According to r²SCAN, trigonal Si11As6H6F4 (space group P3) has an electronic part of the relative permittivity (εel) of 5.84, a lowest optical phonon frequency at Γ of 14 cm-1, a frequency of the highest optical mode at the Γ point (LO–TO splitting included) of 2225 cm-1 and a 1/ε∞ − 1/ε_0 of 0.0261.